Computed values

Calculations on Ti2C [R-3m] with DFT (r2SCAN) yield a ρλ of 12.2 10⁻¹⁶ Ω m², a ρλ along the best axis of 10.3 10⁻¹⁶ Ω m², a ρλ figure of merit along the least favorable axis of 18.8 10⁻¹⁶ Ω m² and a current spin polarisation (positive for majority spin) of 0.00 %.